Simulation summary

Within DFT (r2SCAN), the (001) CuAl<sub>3</sub>As<sub>2</sub>Se<sub>2</sub> surface in No. 115 (remark: may be polar) is found to have a surface energy of 1.13 J/m².
Ho<sub>2</sub>Mg<sub>3</sub>Ni<sub>2</sub> in No. 65 was studied in DFT (r2SCAN) (remark: 4f levels left out), where its computed band gap equals 0.00 eV.
Ag<sub>6</sub>MnTaSe<sub>8</sub> in No. 216 was studied in DFT (r2SCAN) (remark: without scattering by spins), where its lattice thermal conductivity along a at 300 K by the Boltzmann equation in r2SCAN equals 0.95 W/(m K), its lattice thermal conductivity along b at 300 K by the Boltzmann equation in r2SCAN equals 0.95 W/(m K), its lattice thermal conductivity along c at 300 K by the Boltzmann equation in r2SCAN equals 0.95 W/(m K), its mean lattice thermal conductivity with one isotope of each element at 300 K by the Boltzmann equation in r2SCAN equals 0.95 W/(m K) and its lattice thermal conductivity in its best direction at 300 K by the Boltzmann equation in r2SCAN equals 0.95 W/(m K).
Within AMSET (on r²SCAN's bands), InAl<sub>2</sub>P<sub>3</sub> in No. 36 (wavelength: 213, thickness: 1200, diameter: 40, bias: 3, gap: HSE06, bands: semilocal) is found to have a mobility of electrons in the photodiode of 228.0 cm²/(V s) and a mobility of holes in the photodiode of 62.8 cm²/(V s).